Computed values

vdW-DF3-opt1 gives TiRh₅(1 0 0) [Cmmm] (film 5.7 angstroms in thickness) (remark: doubtful: it includes the strain energy of another functional's geometry) a surface energy σ of 2.88 J/m². PET-OMat-S (machine-learned potential) predicts that Ti₆In₂N(101̄0) [P3̄m1] (film 15.3 angstroms in thickness) has a surface energy σ of 1.45 J/m². PBEsol predicts that the (100) surface of Ti2Te3 [C2/m] (18.0 Å film) has a surface energy σ of 0.23 J/m². LDA predicts that the (100) surface of MgPt2Al [I4/mmm] (8.2 Å film) (remark: doubtful: it includes the strain energy of another functional's geometry) has a surface energy σ of 1.72 J/m². r²SCAN gives Sr₂Nb₂O₇(1 1 0) [C2/m] (film 11.2 angstroms in thickness) a surface energy σ of 0.60 J/m². r2SCAN+SOC gives Y₂Te₃(0 0 1) [Fddd] (film 19.3 angstroms in thickness) (remark: doubtful: it includes the strain energy of another functional's geometry) a surface energy σ of 0.41 J/m². vdW-DF-cx gives alpha-PbO2-type SnO₂(1 1 0) (film 11.0 angstroms in thickness) (remark: doubtful: it includes the strain energy of another functional's geometry) a surface energy σ of 1.60 J/m². PET-MAD-S 1.6 (machine-learned potential) predicts that Zr₃TaSi₂(1 1 0) [Fmm2] (film 4.5 angstroms in thickness) has a surface energy σ of 2.14 J/m². optPBE-vdW predicts that Co(0001) [P6/mmm] (film 6.4 angstroms in thickness) has a surface energy σ of 2.78 J/m². Measurements on Co (Fm-3m) find a mean surface energy of 2.282 J/m² (high temperature, near melting point). r²SCAN predicts that the (110) surface of NbRh2Al3 [P4/mmm] (4.2 Å film) has a surface energy σ of 1.94 J/m². vdW-DF2 predicts that PdAuBi₄(0 1 0) [P2₁/c] (film 10.2 angstroms in thickness) (remark: doubtful: it includes the strain energy of another functional's geometry) has a surface energy σ of 0.37 J/m². PBEsol gives Ge₂SnTe₄(1 1 0) [C2/m] (film 7.7 angstroms in thickness) a surface energy σ of 0.31 J/m². r2SCAN+rVV10 gives the (110) surface of La4AgAl [P4/mmm] (10.9 Å film) a surface energy σ of 0.92 J/m². r²SCAN predicts that ScPt₂Si(0 1 0) [Cmcm] (film 9.8 angstroms in thickness) has a surface energy σ of 1.95 J/m². vdW-DF-C09 predicts that WFePt₂(1 0 0) [I4/mmm] (film 7.5 angstroms in thickness) (remark: doubtful: it includes the strain energy of another functional's geometry) has a surface energy σ of 3.22 J/m². HSE12s predicts that SrCa₃Zn(0 1 0) [Cm] (film 8.2 angstroms in thickness) (remark: doubtful: it includes the strain energy of another functional's geometry) has a surface energy σ of 0.51 J/m². PET-OMat-S (machine-learned potential) predicts that Pt₅NiGeSi₂(0 1 0) [Amm2] (film 11.5 angstroms in thickness) has a surface energy σ of 1.36 J/m². PBEsol predicts that tetragonal CsO₂(0 0 1) [I4/mmm] (film 7.1 angstroms in thickness) has a surface energy σ of 0.11 J/m². PET-OMat-S (machine-learned potential) predicts that PtSbSe(112̄0) [P3m1] (film 7.8 angstroms in thickness) has a surface energy σ of 0.67 J/m². LDA predicts that the (11-20) surface of In3AlO6 [P-6m2] (3.4 Å film) (remark: doubtful: it includes the strain energy of another functional's geometry) has a surface energy σ of 1.22 J/m². HSE06 gives the (10-10) surface of BaIrGa2 [P63/mmc] (7.4 Å film) (remark: doubtful: it includes the strain energy of another functional's geometry) a surface energy σ of 0.94 J/m². SevenNet-l3i5 (machine-learned potential) predicts that Pt₂GeSn(0 0 1) [Pmmn] (film 13.7 angstroms in thickness) has a surface energy σ of 0.57 J/m². SOGGA gives YRuSb₂(1 0 1) [P4/nmm] (film 11.8 angstroms in thickness) (remark: doubtful: it includes the strain energy of another functional's geometry) a surface energy σ of 1.23 J/m². r²SCAN predicts that La₃AuZn₂(1 1 0) [P4/mmm] (film 7.9 angstroms in thickness) has a surface energy σ of 0.89 J/m².